| crystal | system | functional | remark | result |
|---|---|---|---|---|
| amorphous gallium zinc oxide with an atomic Ga:Zn ratio of 1:2 | O vacancy holding one H (charge 0; as H on metal; the missing O was bonded to 2 Ga and 1 Zn; nearest metals Ga at 1.7 Å, Ga at 2.0 Å, Zn at 2.1 Å, Zn at 2.5 Å and Zn at 3.4 Å) | r2SCAN | not checked against measurements; a learned potential made the glass; this form is never the stable one in HSE06 | standard deviation of the full EPR spectrum due to In, Ga and H hyperfine splittings 85.6 mT; rms EPR linewidth ΔB_rms (whole pattern, In, Ga and H hyperfine structure, top-contributing nucleus left out) 12.1 mT; spin-density participation ratio normalised to a cell of about 160 atoms 0.047 |
| amorphous InGaZnO4 cooled from the melt at 270 K/ps | O vacancy holding one H (charge 0; as H on metal; the missing O was bonded to 1 In, 1 Ga and 2 Zn; nearest metals Ga at 1.8 Å, Zn at 1.9 Å, Zn at 2.2 Å, In at 2.4 Å and Zn at 3.4 Å) | r2SCAN | not checked against measurements; a learned potential made the glass; it may ionize in a larger cell; this form is never the stable one in HSE06 | standard deviation of the full EPR spectrum due to In, Ga and H hyperfine splittings 159.2 mT; rms EPR linewidth ΔB_rms (whole pattern, In, Ga and H hyperfine structure, top-contributing nucleus left out) 56.2 mT; spin-density participation ratio normalised to a cell of about 170 atoms 0.065 |